1. Mg$_3$Be$_3$Se$_4$Te$_2$ (P3m1): DFT-PBEsol Debye temperature from elastic constants 272.3 K
2. Li$_2$Ba$_2$PAs (P-6m2): DFT-PBEsol Debye temperature from elastic constants 295.5 K
3. In3B2P3As2 (Imm2): MACE-MPA-0 (machine-learned potential) Debye temperature from elastic constants 276.9 K
4. InGa$_4$P$_2$Sb$_3$ (I-4m2): DFT-r2SCAN Debye temperature from elastic constants 294.4 K
5. HfW$_2$TiO$_8$ (Cmmm): DFT-r2SCAN Debye temperature from elastic constants 535.1 K
6. Ga$_2$In$_2$As$_2$PSb (P2): DFT-PBEsol Debye temperature from elastic constants 269.9 K
7. PbSiS2Se2 (C2, no. 5): DFT (LDA) (remark: doubtful: it relaxed to a cell whose proportions differ from the given one's by over 8%) Debye temperature from elastic constants 173.7 K
8. RbTaSI$_2$Cl$_2$ (C2): DFT-r2SCAN Debye temperature from elastic constants 100.6 K
9. HgMg3S2Te2 (P3m1): DFT-PBEsol Debye temperature from elastic constants 195.6 K
10. Pt$_2$AuCu (P4/mmm): DFT-PBEsol Debye temperature from elastic constants 224.6 K
11. CuNb$_2$O$_6$ (P-1): MACE-MPA-0 (machine-learned potential) (remark: not the ground state) Debye temperature from elastic constants 430.2 K
12. MoPd3 (P63/mmc): SOGGA11 Debye temperature from elastic constants 349.5 K